MgSnO2(OH)2 in P1, no. 1
functional: r2SCAN+rVV10
ΔHf: -1.91 eV per atom

Mn2NiZnSb in P-6m2, no. 187
functional: r2SCAN meta-GGA
ΔHf: -0.23 eV per atom